{"compound": "LiSrCrF6", "space_group": "P312", "system": "neutral Sr interstitial, 27-atom cell", "method": "DD-RSH-CAM", "calculated electronic gap between occupied and empty levels [eV]": 8.514, "net spin magnetisation per cell [μB]": 11, "maximum local spin moment [μB]": 3.780}
{"compound": "Zr3TiSe8 (zirconium titanium selenide)", "space_group": "No. 166", "method": "optPBE-vdW", "calculated electronic gap between occupied and empty levels [eV]": 0.036}
{"compound": "Li2TiF6", "space_group": "P-31m", "system": "O substituting for F, 5.56% O", "method": "hybrid DFT (HSE06)", "calculated electronic gap between occupied and empty levels [eV]": 3.569, "net spin magnetisation per cell [μB]": 1, "maximum local spin moment [μB]": 0.838}
{"compound": "Li2MgSi (lithium magnesium silicide)", "space_group": "No. 216", "system": "neutral Va_Li center (next to 4 Li and 4 Mg), 64-atom cell", "method": "DFT (PBEsol)", "remark": "doubtful: the moment doesn't fit the electron count, so bands are partly filled on this k-mesh", "calculated electronic gap between occupied and empty levels [eV]": 0.000}
{"compound": "InAl3B2P6", "space_group": "P3m1", "system": "neutral P vacancy (site 6 of 6), 36-atom cell", "method": "hybrid DFT (HSE06)", "calculated electronic gap between occupied and empty levels [eV]": 0.673, "net spin magnetisation per cell [μB]": 1, "maximum local spin moment [μB]": 0.143}
{"compound": "In7AlAs3Sb5", "space_group": "No. 156", "method": "SOGGA", "calculated electronic gap between occupied and empty levels [eV]": 0.000}
{"compound": "RbNaPb2As2 (rubidium sodium lead arsenide)", "space_group": "No. 156", "system": "Bi_Pb center (site 2 of 2), 1 in 8", "method": "HLE16", "calculated electronic gap between occupied and empty levels [eV]": 0.000}
{"compound": "InAl2N2P", "space_group": "No. 8", "system": "O_N center (site 3 of 4), 1 in 12", "method": "DFT-LDA", "calculated electronic gap between occupied and empty levels [eV]": 0.000}
{"compound": "HgZnSe2 (mercury zinc selenide)", "space_group": "No. 115", "method": "BEEF-vdW", "calculated electronic gap between occupied and empty levels [eV]": 0.000}
{"compound": "Zn2Cr3GaSe8 (zinc chromium gallium selenide)", "space_group": "No. 166", "method": "DFT-LDA", "remark": "not the ground state", "calculated electronic gap between occupied and empty levels [eV]": 0.000}
{"compound": "In7GaAs8 (indium gallium arsenide)", "space_group": "No. 3", "system": "Sn_As center (site 4 of 4), 1 in 16", "method": "DFT (PBEsol)", "calculated electronic gap between occupied and empty levels [eV]": 0.000}
{"compound": "Ga2Al4N3P3", "space_group": "No. 156", "system": "In_Ga center (4-fold site), 1 in 8", "method": "DFT-LDA", "calculated electronic gap between occupied and empty levels [eV]": 0.000}
{"compound": "NaCdAs (sodium cadmium arsenide)", "space_group": "No. 62", "system": "Sn_As center, 25% Sn", "method": "hybrid DFT (HSE06)", "calculated electronic gap between occupied and empty levels [eV]": 0.000}
{"compound": "LiSn2BiSe4 (lithium tin bismuth selenide)", "space_group": "No. 10", "system": "Zn_Bi center, 1 in 4", "method": "optB88-vdW", "calculated electronic gap between occupied and empty levels [eV]": 0.000}
{"compound": "stannite-type Cu2ZnGeSe4", "system": "Sn_Se center, 1 in 16", "method": "HSEsol+SOC", "calculated electronic gap between occupied and empty levels [eV]": 0.076}
{"compound": "Pb6SnSe4Te3", "space_group": "No. 8", "system": "neutral Va_Se center (site 2 of 4), 42-atom cell", "method": "SOGGA11-X", "calculated electronic gap between occupied and empty levels [eV]": 1.598}
{"compound": "PdSe6Br2", "space_group": "No. 2", "system": "S_Br center, 1 in 6", "method": "HSE06+D3(BJ)", "calculated electronic gap between occupied and empty levels [eV]": 0.714, "net spin magnetisation per cell [μB]": 1, "maximum local spin moment [μB]": 0.334}
{"compound": "RaB2PbO6", "space_group": "No. 148", "method": "SOGGA", "calculated electronic gap between occupied and empty levels [eV]": 1.950}
{"compound": "CdI2-type SiS2", "space_group": "No. 164", "system": "vanadium substitutional on silicon, 1 in 9", "method": "HSE06+D3(BJ)", "calculated electronic gap between occupied and empty levels [eV]": 0.870, "net spin magnetisation per cell [μB]": 1, "maximum local spin moment [μB]": 1.090}
{"compound": "Mg2CdZn2O5", "space_group": "I-4m2", "system": "Au substituting for Mg, 1 in 10", "method": "HISS", "calculated electronic gap between occupied and empty levels [eV]": 1.425, "net spin magnetisation per cell [μB]": 1, "maximum local spin moment [μB]": 0.336}
{"compound": "In2V2O7 (indium vanadium oxide)", "space_group": "No. 12", "system": "Pb_In center, 25% Pb", "method": "B1WC", "calculated electronic gap between occupied and empty levels [eV]": 0.000, "net spin magnetisation per cell [μB]": 3, "maximum local spin moment [μB]": 0.934}
{"compound": "NaSrGaF6 (sodium strontium gallium fluoride)", "space_group": "No. 149", "system": "O_F center, 16.7% O", "method": "DFT (r2SCAN)", "calculated electronic gap between occupied and empty levels [eV]": 2.169}
{"compound": "TiRuAl2 intermetallic", "space_group": "No. 216", "system": "neutral Ru_Al center (next to 4 Al and 4 Ru), 32-atom cell", "method": "DFT-LDA", "calculated electronic gap between occupied and empty levels [eV]": 0.000}
{"compound": "MnHfF6 (manganese hafnium fluoride)", "space_group": "No. 225", "system": "neutral Hf_i center, 32-atom cell", "method": "hybrid DFT (HSE06)", "calculated electronic gap between occupied and empty levels [eV]": 1.480, "net spin magnetisation per cell [μB]": 24, "maximum local spin moment [μB]": 4.441}